| Crystal | Space group | Case | Theory | Remark | Result |
|---|---|---|---|---|---|
| non-crystalline In-Zn oxide of metal composition In:Zn = 5:1 | - | In atom (bonded to 4 O; to 5 O without the defect; 2.61 Å from the defect) at an O vacancy (charge +2; the missing O was bonded to 3 In and 1 Zn; nearest metals Zn at 2.5 Å, In at 2.6 Å, In at 2.7 Å, In at 2.7 Å and In at 3.0 Å) | r2SCAN meta-GGA | not checked against measurements; a learned potential made the glass; without the cell's charged background, about 0.2 eV higher per unit of positive charge; with the core hole its sign may differ | In 1s binding energy shift in the initial-state approximation, relative to the In mean in the pristine film 0.97 eV; initial-state In 1s core-level binding energy shift relative to the same atom in the defect-free structure 0.72 eV |
| interstitial fluorine at the (110) twin boundary in NiSi (MnP structure type) | - | one solute atom per 0.68 nm² | DFT (PBEsol) | not checked against measurements; the fracture surfaces are metastable | Rice-Wang change in cleavage work per impurity atom (negative when embrittling), impurity at its minimum-energy site on either cleaved surface -4.11 eV |
| low-cristobalite SiO₂ (101) facet terminated by single silanols at 4.9/nm² | - | O atom (in C4H10AlO4; bonded to C and Al; accepting an H bond from O) of the adsorbed product of the step O-AlMe(OiPr)* + O3 → O-Al(OiPr)(OOOMe)* (earlier: AlMe2(OiPr) monomer binds at O-H and loses Me as CH4), coverage 0.61 per nm² | r²SCAN on r²SCAN+rVV10 geometries | the product may have lower forms | Bader charge on O in the ground state -1.36 e; Q_Bader of O (final state, incl. core-hole charge) -0.77 e; Bader electrons gained by the adsorbate upon core-hole creation (overestimates the charge transfer) 0.12 |
| zinc blende AlN with Zn on 4.17% of the cation sites and Zr on 4.17% of the cation sites | - | stress-free, one quasi-random Al44Zn2Zr2N48 cell | DFT (PBEsol) | not checked against measurements | relative energy with respect to the wurtzite phase 55.8 meV per formula unit |
| shorted BaTiO₃-based FeCAP (P4mm phase, (001) orientation) with Cr(001) electrodes | - | 16 cation planes thick, ending in TiO2 below and BaO above, bcc Cr strained to fit the film, single domain, polarized away from the top interface, reached by spontaneous reversal from the opposite polarity | LDA on r²SCAN+rVV10 geometries | not checked against measurements; carriers spilled into the film in r2SCAN+rVV10, so barriers and fields reflect a pinned band edge, not the interface | E_z in the film (+z along the out-of-plane polarization) 1.7 MV/cm |
| V_N–Al_B pair in isolated 1L h-BN | - | - | r²SCAN+rVV10 | such values missed their lab check | transition level ε(1+/0) measured from the VBM 1.17 eV; ε(+1/0) vs. vacuum -4.87 eV; transition level ε(0/1-) measured from the VBM 3.85 eV; ε(0/-1) vs. vacuum -2.19 eV |
| Pt | Fm-3m | Y on Pt's site at the intrinsic stacking fault on (111) | r2SCAN meta-GGA | not checked against measurements | E_seg at the site nearest the fault plane, negative for binding -0.278 eV |
| the gas-phase reaction HN(CH3)2 + Si(OCH3)(OSiH3)3 → CH3OH + Si(OSiH3)3(N(CH3)2) | - | second reactant: a molecular model of a methoxy group; surface modeled: silica | r²SCAN-D4//ωB97X-D3(BJ) | not checked against measurements | relative enthalpy ΔH of the singlet TS in step 1 of 2 at 298 K (separated reactants as zero) 82.8 kJ mol⁻¹ |